DFT results

Crystal  Symmetry  System  Theory  Result  experiment
BiSrF5  C2/c  -  GGA-PBE  density 6.14 g/cm^3; decomposition energy (negative if stable) 12 meV per atom; E_coh per atom 4.48 eV atom⁻¹  -
rhenium hexafluoride  C2/c  -  r2SCAN+rVV10  density 5.35 g/cm^3; decomposition energy (negative if stable) -72 meV per atom; E_coh per atom 4.26 eV atom⁻¹  ReF6 (phase not stated): density 4.06 g/cm³ (solid, below melting point)
LaZnNTe  P63mc  -  r²SCAN  density 6.22 g/cm^3; decomposition energy (negative if stable) -25 meV per atom; E_coh per atom 4.30 eV atom⁻¹  -
BaC6  P63/mmc  -  r²SCAN  density 4.06 g/cm^3; E_coh per atom 6.96 eV atom⁻¹; DOS at E_F 0.21 per eV per atom  -
LaRhSe  P213  -  r2SCAN+rVV10  density 7.82 g/cm^3; E_coh per atom 5.49 eV atom⁻¹  -
PbSc2Se4  Cmcm  -  r2SCAN+rVV10  density 5.95 g/cm^3; decomposition energy (negative if stable) 19 meV per atom; E_coh per atom 4.77 eV atom⁻¹  PbSc2Se4 (orthorhombic): density 5.9808 g/cm³ (calculated from lattice parameters, X-ray diffraction)
AlTiRh2  P6_3/mmc  -  r²SCAN  density 7.69 g/cm^3; decomposition energy (negative if stable) 314 meV per atom; E_coh per atom 5.55 eV atom⁻¹; DOS at E_F 0.49 per eV per atom  -
Ni5Sr2O12  P-1  spin polarisation off  r2SCAN+rVV10  density 4.81 g/cm^3; E_coh per atom 4.78 eV atom⁻¹  -
SnCa2SrS4  P2/m  -  r2SCAN+rVV10  density 3.52 g/cm^3; E_coh per atom 4.71 eV atom⁻¹  -
orthorhombic perovskite bismuth indate  Pna2_1  -  r²SCAN  density 8.73 g/cm^3; decomposition energy (negative if stable) 29 meV per atom; E_coh per atom 4.18 eV atom⁻¹  -
ordered FeSe0.5S1.5  P2_1  -  r²SCAN  density 5.73 g/cm^3; decomposition energy (negative if stable) 42 meV per atom; E_coh per atom 3.88 eV atom⁻¹  -
lithium perrhenate  F-43m  -  GGA-PBE  density 2.75 g/cm^3; E_coh per atom 5.59 eV atom⁻¹  LiReO4 (phase not stated): density 4.61 g/cm³
Na6CdCl8  Fm-3m  -  r²SCAN  density 2.52 g/cm^3; decomposition energy (negative if stable) -6 meV per atom; E_coh per atom 3.15 eV atom⁻¹  -
Mn11SiO24  Pmmm  -  r2SCAN+U  density 5.14 g/cm^3; decomposition energy (negative if stable) 16 meV per atom  -
PtNiFe2  I-4m2  -  GGA-PBE  density 11.88 g/cm^3; decomposition energy (negative if stable) 26 meV per atom; E_coh per atom 5.15 eV atom⁻¹; DOS at E_F 0.86 per eV per atom  -
Sr5Fe4O10  I4/mmm  -  r2SCAN+U  density 5.17 g/cm^3; decomposition energy (negative if stable) 15 meV per atom  -
HfSrS4  P4_2/mmc  -  r2SCAN+rVV10  density 5.13 g/cm^3; decomposition energy (negative if stable) 185 meV per atom; E_coh per atom 5.07 eV atom⁻¹  -
MnAc2PbO6  Fm-3m  -  r2SCAN+U  density 9.30 g/cm^3; decomposition energy (negative if stable) 238 meV per atom; DOS at E_F 0.05 per eV per atom  -
V16Cr3O18F2  P-1  -  r2SCAN+U  density 5.29 g/cm^3; decomposition energy (negative if stable) 67 meV per atom  -
GaGeAsSe  P-3m1  -  r2SCAN+rVV10  density 5.03 g/cm^3; E_coh per atom 3.56 eV atom⁻¹  -
Nb4TaSi2B  Fmmm  -  GGA-PBE  density 8.42 g/cm^3; decomposition energy (negative if stable) 28 meV per atom; E_coh per atom 7.09 eV atom⁻¹; DOS at E_F 0.23 per eV per atom  -
Ir5ZrTe2  I4/mmm  -  GGA-PBE  density 13.13 g/cm^3; E_coh per atom 6.23 eV atom⁻¹; DOS at E_F 0.58 per eV per atom  -
NaTaH6  P-6m2  -  GGA-PBE  density 4.28 g/cm^3; E_coh per atom 2.92 eV atom⁻¹  -
PtCs2Te2  Immm  -  r²SCAN  density 6.14 g/cm^3; decomposition energy (negative if stable) -41 meV per atom; E_coh per atom 3.31 eV atom⁻¹  -